r2SCAN run on CsSnO2F [P4/mmm] finished: formation energy from the elements = -1.96 eV/atom